First-principles data

compound & system & theory & remark & ⁷¹Ga quadrupole coupling constant (C_Q) [MHz] \\
\hline
amorphous In-Ga-Zn oxide (In:Ga:Zn = 2:1:2) & Ga atom (bonded to 4 O at 1.83 to 1.88 Å), defect-free, quenched sample 7 & LAK on r²SCAN geometries & such values missed their lab check; a learned potential made the glass & 16.4 \\